Calculated properties

DFT-HSE06 run on monoclinic HfO2 (space group P2_1/c), diffusion of interstitial aluminum, path: the lowest for long-range travel within one plane, charge +3 (remark: not checked against measurements) finished: migration barrier E_m = 2.45 eV, ΔV_m (> 0 if the migration barrier rises under compression) = 1.6 Å^3, strain derivative of the migration barrier for biaxial strain in the (001) plane (tensile positive) = -89 meV/%, change in migration barrier per unit tensile strain, uniaxial stress along [100] = 65 meV/%